formula	space group	case	functional	remark	result	expt.
strontium calcium chromium oxide (SrCaCr2O8)	I-4m2	-	GGA-PBEsol	doubtful: two programs disagree under PBEsol	lowest optical phonon at the zone centre (negative if imaginary) 51.40 cm⁻¹	-
ordered Rb0.5Na2.5As	Immm	-	PET-OMat-S (machine-learned potential)	-	lowest optical phonon at the zone centre (negative if imaginary) 26.30 cm⁻¹	-
Ta6W	R-3	-	EAM (force field)	-	lowest optical phonon at the zone centre (negative if imaginary) 79.79 cm⁻¹	-
Pd4Co4Si3Ge	Pm	-	PET-OMat-S (machine-learned potential)	-	lowest optical phonon at the zone centre (negative if imaginary) 74.34 cm⁻¹	-
dolomite (CaMgC2O6)	-	uniaxial [11-20] strain of +1.6%, laterally clamped	r²SCAN	-	lowest optical phonon at the zone centre (negative if imaginary) 151.2 cm⁻¹; mean electronic relative permittivity 2.646; long-wavelength refractive index (mean over directions) 1.627	unstrained CaMgC2O6 (dolomite, R-3): refractive index 1.6 (powder, at 589 nm, average over orientations)
intermetallic Cr8Ni	I4/mmm	-	GGA-PBEsol	-	lowest optical phonon at the zone centre (negative if imaginary) 123.8 cm⁻¹	-
MnOBr	Pmmn	-	rVV10	-	lowest optical phonon at the zone centre (negative if imaginary) -160.1 cm⁻¹	-
intermetallic GdPdGa	P-62m	-	MACE-MPA-0 (machine-learned potential)	-	lowest optical phonon at the zone centre (negative if imaginary) 72.11 cm⁻¹	-
aluminum sulfide (Al3S4)	C2/m	-	GGA-PBEsol	-	lowest optical phonon at the zone centre (negative if imaginary) 127.8 cm⁻¹	-
WAlS4	Cmmm	-	GGA-PBEsol	-	lowest optical phonon at the zone centre (negative if imaginary) -137.2 cm⁻¹	-
intermetallic Fe2CoPd	I4/mmm	-	EAM (force field)	-	lowest optical phonon at the zone centre (negative if imaginary) 144.1 cm⁻¹	-
Rh3Ni5	Cmmm	-	MACE-MPA-0 (machine-learned potential)	-	lowest optical phonon at the zone centre (negative if imaginary) 103.3 cm⁻¹	-
C10H2F4O2S	P-1	at p = 4 GPa	HSE06+D3(BJ)	-	lowest optical phonon at the zone centre (negative if imaginary) 69.33 cm⁻¹	-
Hf4S	Pm-3m	-	MACE-MPA-0 (machine-learned potential)	-	lowest optical phonon at the zone centre (negative if imaginary) 29.96 cm⁻¹	-
Ba6Tc2N6O	R-3	-	r²SCAN	-	lowest optical phonon at the zone centre (negative if imaginary) 57.27 cm⁻¹	-
Hg2Zn3S2Te3	R3m	-	Stillinger-Weber (force field)	-	lowest optical phonon at the zone centre (negative if imaginary) 28.80 cm⁻¹	-